Simulation summary

| Crystal | Symmetry | Case | Method | Remark | Result |
|---|---|---|---|---|---|
| 3R-La₂Ni₇ | - | (101̄1) surface, La termination above Ni, La and Ni and, on the other side, Ni termination above La | DFT-r2SCAN | - | mean surface energy γ 1.58 J m-2; isotropic part of the mean tensile surface stress 2.7 N/m |
| LiSi₂N₃ | Cmc2₁, #36 | Pr_Li | DFT-HSE06 | further charges may be stable; 4f levels left out | (+1/+2) double donor level above the valence band 3.75 eV; (+1/+2) double donor level below the conduction band 2.76 eV; (0/+1) donor level above the valence band 4.57 eV; (0/+1) donor level below the conduction band 1.94 eV; (-2/0) transition level above the valence band 5.34 eV; (-2/0) transition level below the conduction band 1.17 eV |
| chalcopyrite CuGaTe₂ | - | Ni_Cu | DFT-HSE06 | - | (-1/0) acceptor level above the valence band 1.35 eV; (-1/0) acceptor level below the conduction band 0.04 eV |
| La6Ir2Te3Se | C2/m | (001) surface, ending in La over Te and, on the other side, ending in Se over La | r2SCAN+rVV10 | - | mean surface energy γ 1.01 J m-2; isotropic part of the mean tensile surface stress 0.3 N/m |
| Ag₆Mo₁₀O₃₃ | P1̄, #2 | S_O, 2i site at (0.04, 0.62, 0.63) | DFT-HSE06 | - | (0/+2) transition level above the valence band 0.74 eV; (0/+2) transition level below the conduction band 2.38 eV |
| TiSnO₄ | I4₁md, #109 | (110) surface, 2 O termination above TiSn | DFT-r2SCAN | - | surface formation energy 1.1 J m-2 |
| Cu2ZnGeSe2S2 | Fmm2 | (111) surface, ending in half a plane of Zn over Se, from the bulk band edges | DFT-r2SCAN | - | electron affinity χ 4.3 eV |
| AgCuAl₂Se₄ | I4̄2m, #121 | (001) surface, Cu (out of AgCu) termination above 2 Se, from the bulk band edges | DFT-HSE06 | - | electron affinity χ 3.7 eV |
| AlPAs (As content 24.6%) | F4̄3m, #216 | statistically disordered mixed crystal | DFT-HSE06 | - | theoretical energy gap including spin-orbit interaction 2.16 eV; theoretical bowing constant of the band gap 0.22 eV |
| ZnAs₂ | P4₃2₁2, #96 | Se_As, 8b position, fractional coordinates 0.0, 0.98, 0.87, optimal growth conditions for forming the defect | r2SCAN with HSE06 band edges | - | formation energy ΔE_f with the Fermi level at the center of the bandgap 1.31 eV |
| Th3In5 | Cmcm | (111) surface, ending in In over In and Th | DFT-r2SCAN | - | average surface stress (f_xx + f_yy)/2 (positive in tension) 1.3 N/m |
| TbAl3Cl12 | P3112 | (10-12) surface, ending in Cl over 2 Cl and, on the other side, ending in Cl over Cl and 2 Cl | r2SCAN+rVV10 | - | mean surface energy γ 0.21 J m-2; energy of occupied surface states above the valence band maximum 1.03 eV; unoccupied surface-state position below the conduction band edge 0.61 eV; isotropic part of the mean tensile surface stress 0.0 N/m |
| 4H-SiC | - | S_C-P_Si complex | DFT-r2SCAN | - | complex binding energy (energy released on pairing) for P_Si• + S_C•• → (P_Si–S_C)••• -1.34 eV; complex binding energy (energy released on pairing) for P_Si• + S_C• → (P_Si–S_C)•• -0.16 eV; complex binding energy (energy released on pairing) for P_Si• + S_C× → (P_Si–S_C)• 1.15 eV |
| Li4Al3Ge3O12Br | P-43n | (110) surface, ending in half a plane of AlGe over 2 O | DFT-r2SCAN | - | energy of occupied surface states above the valence band maximum 0.76 eV; average surface stress (f_xx + f_yy)/2 (positive in tension) 0.5 N/m |
| BaRhF6 | R-3m | - | DFT-r2SCAN | - | minimum rhodium–fluorine bond distance d_min 1.92 Å; minimum barium–fluorine bond distance d_min 2.80 Å |
| YBiO₄ | P2/c, #13 | (001) surface, half a plane of O termination above half a plane of O, O and YBi | DFT-r2SCAN | - | energy of occupied surface states above the valence band maximum 0.12 eV; average surface stress (f_xx + f_yy)/2 (positive in tension) 1.1 N/m |